| Formula | Symmetry | Case | Method | Remark | Result |
|---|---|---|---|---|---|
| As2RhZr6 | P31m, #157 | - | DFT-r2SCAN | - | density of states within about 0.4 eV of the Fermi level 0.765 states/eV per atom |
| AlAs2In2N | P3m1, #156 | - | DFT-r2SCAN | - | volume 22.0 Å³/atom |
| Co7Rh3 | Amm2, #38 | (0 1 0) surface plane, 12.8 Å thick layer | GAM | - | work function 4.09 eV |
| CaCu2S2 | P-3m1 | (11-20) surface, 3.8 Å film | DFT-HSE06 | - | computed band gap 2.38 eV |
| Cu8Sn | I4/mmm, #139 | (0 0 1) surface plane, 3.7 Å thick layer | DFT-r2SCAN | - | mean distance to the nearest neighbour 2.466 Å; distance between the film's outermost nuclei 2.649 Å; shortest distance between two atoms 2.437 Å |
| AgCr2Se4 | I41/amd, #141 | - | OFR2 | - | density of states within about 0.4 eV of the Fermi level 0.377 states/eV per atom; spin polarisation near the Fermi level 54.24 %; largest spin moment on one atom 2.915 μB |
| YTlSSe | P63mc | - | r2SCAN+SOC | doubtful: it includes the strain energy of another functional's geometry | formation energy -1.65 eV/atom |
| Rb2PdP2 | Cmcm | (100) surface, 13.0 Å film | HSEsol | - | computed smallest direct gap 1.111 eV |
| HOSeY | P21/m, #11 | (1 1 0) surface plane, 12.5 Å thick layer | DFT-HSE06 | - | ionization potential 4.25 eV |
| Bi3Ca2In2 | C2/m, #12 | (1 0 0) surface plane, 8.1 Å thick layer | DFT-PBEsol | - | surface energy 0.52 J/m2 |
| Ni2Ge | P63/mmc | Cr substituting for Ge, 25% Cr | DFT-r2SCAN | - | lattice constant a 3.994 Å; lattice constant c 5.012 Å; mean distance from the doped site to its 11 nearest neighbours 2.535 Å; change in volume per atom 0.348 % |
| MgPt2Si2Y | P-3m1, #164 | (11-20) surface plane, 4.2 Å thick layer | DFT-PBEsol | - | density of states within about 0.2 eV of the Fermi level 0.645 states/eV per atom |
| Zr6CO2 | P-31m | (10-10) surface, 14.6 Å film | SevenNet-0 (machine-learned potential) | - | surface energy 0.88 J/m2 |
| S8TaW3 | Imm2, #44 | neutral W vacancy (site 1 of 2), relative to the pure elements, supercell of 24 atoms | rVV10 | - | formation energy 5.27 eV |
| AlZn7 | Fm-3m, #225 | Ge replacing Al, site fraction 1/4 | EV93 | - | density of states within about 0.4 eV of the Fermi level 0.303 states/eV per atom |
| HNa2PZn | P21/m, #11 | (1 0 0) surface plane, 6.0 Å thick layer | r2SCAN+rVV10 | - | surface energy 0.38 J/m2 |
| ScZr3Sn2 | P-4m2 | neutral C interstitial, 24-atom cell, from the pure elements | SevenNet-l3i5 (machine-learned potential) | - | formation energy -1.06 eV |
| Zr2N2O | C2/m | (100) surface, 9.5 Å film | DFT (LDA) | doubtful: it includes the strain energy of another functional's geometry | surface energy 1.21 J/m2 |
| LaCu6In6 | C2/m | Pb substituting for In (site 2 of 3), 1 in 12 | PET-OMAD-S (machine-learned potential) | - | substitution energy 0.52 eV |
| Cr3MoRh4 | I4/mmm, #139 | (1 0 0) surface plane, 7.5 Å thick layer | DFT-PBEsol | not the ground state; doubtful: the run may have ended in a false, metastable or unconverged electronic or spin state | magnetic moment 0.33 μB/atom |
| GeNi2PY | I4mm, #107 | - | PBEsol+DMFT | - | largest lasting moment of a d shell in the paramagnet 0.036 μB; largest instantaneous moment of a d shell 0.972 μB |
| HfO8SiTi2 | Imm2, #44 | neutral Si-on-Ti antisite (site 1 of 2), relative to the pure elements, supercell of 48 atoms | SCAN+rVV10 | doubtful: it includes the strain energy of another functional's geometry | formation energy 2.18 eV |
| C2RuU2 | I4/mmm, #139 | (0 0 1) surface plane, 12.3 Å thick layer | DFT (LDA) | - | density of states within about 0.2 eV of the Fermi level 1.620 states/eV per atom; largest spin moment on one atom 0.599 μB |
| ordered Hg0.2Zn0.8Se0.4Te0.6 | R3m, #160 | - | DFT-PBEsol | - | volume 26.9 Å³/atom |